[r2SCAN] Tb2Co2Ni15 (R-3m): bulk modulus = 174 GPa
[r2SCAN+U] Sr15BeCo8Nb8O48 (P1): bulk modulus = 182 GPa
[r2SCAN] Rb2NbF6 (P-3m1): bulk modulus = 30 GPa
[r2SCAN] Co5O8 (C2/m): bulk modulus = 184 GPa
[r2SCAN] Mo16FeNi31 (Fmm2): bulk modulus = 253 GPa
[r2SCAN+rVV10] KNa2GdBr6 (R3): bulk modulus = 20 GPa
[r2SCAN+rVV10] CuSiPSe (R3m): bulk modulus = 92 GPa
[r2SCAN+rVV10] Ag2HgSiTe3S (Cm): bulk modulus = 36 GPa
[r2SCAN] ordered PbHf0.2Ti0.8O3 (Cm): bulk modulus = 81 GPa
[PBEsol] W23Rh48Si (Pm): bulk modulus = 316 GPa
[r2SCAN+rVV10] Na6Cd7S10 (Cm): bulk modulus = 40 GPa
[r2SCAN] Zr3S4 (Cmmm): bulk modulus = 103 GPa